First-principles data

* reaction Mo((CH3)3CN)(N(CH3)2)2* → Mo(N(CH3)2)2* + (CH3)3CN* on Mo(110): optB88-vdW//rev-vdW-DF2 (remark: this method puts whole depositions too far uphill) reaction energy with each species adsorbed separately -1.08 eV
* SiOCH model surface of methylated a-SiO2 (2.8 Si-CH3/nm², 1.4 OH/nm²), reaction O-H* + SiH3Cl → O-SiH3* + HCl, surface cell area 1.45 nm²: HSE06-D3(BJ)//r2SCAN+rVV10 (remark: not checked against measurements; one patch of a glass that a learned potential made; the slab may have a lower form) final-state energy with products adsorbed, relative to reactants at infinite separation -0.47 eV, ΔEr for non-interacting reactants going to non-interacting products -0.22 eV, byproduct desorption energy, E_des 0.25 eV
* the reaction PF2* → PF* + F* on Ru(0001): r2SCAN+rVV10//rev-vdW-DF2 (remark: not checked against measurements) reaction energy with each species adsorbed separately -0.28 eV
* amorphous HfO2 surface with an OH density of 6.7 nm⁻², reaction [C2H5O]* + Ru(tmm)(CO)3 → [C2H5O]Ru(tmm)(CO)2* + CO (Ru(tmm)(CO)3 = tricarbonyl(trimethylenemethane)ruthenium) at a full inhibitor layer of ethanol (bound by EtOH + OH* → C2H5O* + H2O; 5.9 per nm²), less one molecule per cell,, surface cell area 1.19 nm²: ωB97M-V//r2SCAN+rVV10 (remark: not checked against measurements; one patch of a glass that a learned potential made) final-state energy with products adsorbed, relative to reactants at infinite separation 1.26 eV, ΔEr for non-interacting reactants going to non-interacting products 1.66 eV